Calculated properties

formula  symmetry  functional  net moment [μB per atom]
YBaF5  No. 15  r²SCAN  0.00
Ga6Zr2H  No. 139  r²SCAN  0.00
PtYAs  No. 194  r²SCAN  0.00
RbMoO6As  No. 70  r²SCAN  0.00